{"compound": "MgCr3O(PO4)3", "space_group": "P2_1/m", "method": "r2SCAN+U", "magnetization M [μB per atom]": 0.15}